Simulation summary

## wurtzite ZnO with Li on 8.33% of the cation sites and B on 8.33% of the cation sites, stress-free, one quasi-random Zn40Li4B4O48 cell
HSE results
remark: not checked against measurements
thickness-extensional coupling factor squared, k_t²: 9.1 %

## an isolated pair of neutral Sn and Ir atoms, lowest electronic state found, classical scattering by the repulsive part of the potential, by centre-of-mass energy
scalar-relativistic r2SCAN results
remark: not checked against measurements
transport cross section at 100 eV: 5.59 Å²
transport cross section at 300 eV: 3.70 Å²
transport cross section at 1000 eV: 2.14 Å²
transport cross section at 3000 eV: 1.21 Å²

## the gas-phase ion-pair formation e⁻ + WCl5(OEt) → WCl5⁻ + OEt⁺ (rearranged) + e⁻
ωB97M-V//ωB97X-D3(BJ) results
remark: not checked against measurements; far from the other functionals
thermochemical threshold at 0 K: 5.29 eV

## bare buckled-dimer Ge(100), p(2×2) cell, following hydrogen adsorption to 4.7 × 10¹⁴ cm⁻², removal of one surface atom as GeH2(g), 1.28 nm² surface cell
RPBE//r2SCAN+rVV10 results
remark: not checked against measurements; an upper bound
energy required for removal at the least strongly held site found, any ligands being taken from the surface: 3.64 eV

## elemental silicon (space group Fd$\bar{3}$m), decohesion at a (111) layer of interstitial nitrogen atoms, 1.95 N atoms/nm² (1 per 4 primitive surface cells), charge-neutral supercell, cleaved between atomic layers 2.36 Å apart
r²SCAN results
remark: not checked against measurements
change in rigid work of separation per N atom relative to the pure crystal: -0.19 eV
ideal cleavage strength (rigid separation): 24.4 GPa
relative change in peak traction with respect to the pure crystal: 9.8 %

## isolated Al adatom on an (210)-oriented fcc Al surface, without surface reconstruction
PBEsol + transition-state theory with r2SCAN vibrations results
remark: the same calculation in r2SCAN missed its lab check; this ideal face wouldn't be stable in equilibrium
log10 of the single-defect diffusivity transverse to [001] in cm² s⁻¹ at 300 °C: -8.7

## amorphous Al2O3 with 7.2 OH per nm², reaction MoOF4 → MoOF3* + F* at a full inhibitor layer of (dimethylamino)trimethylsilane (bound by SiMe3(NMe2) + H* → SiC3H9* + C2H7N; 2.7 per nm²), 1.11 nm² cell, gas at 10 Pa
transition-state theory on rev-vdW-DF2//r2SCAN+rVV10 results
remark: not checked against measurements; from a constrained structure, not a true saddle; one patch of a glass that a learned potential made; the slab has a lower form; with estimated vibrations
log10(k/s⁻¹) from the adsorbed state at 400 °C: 4.1

## β-Si$_{3}$N$_{4}$ (0001) surface without adsorbates, surface N atom (bonded to 3 Si, and to Zn of the adsorbate; 1.7 Å below the adsorbate-free surface's top heavy atom) beside reacted ZnEt2 (split into C2H5Zn (on N and Si) and C2H5 (on Si)), θ = 0.67 nm⁻²
HSE06 ΔSCF on r2SCAN+rVV10 geometries results
remark: its lab check passed, but had no case like this; the surface is metastable, as it has a lower form; other products may be lower
N 1s core-electron binding energy (CEBE) from the adsorbate-free substrate's vacuum level on a scale anchored to one measured line: 402.80 eV
XPS chemical shift of N 1s from the substrate component: 0.14 eV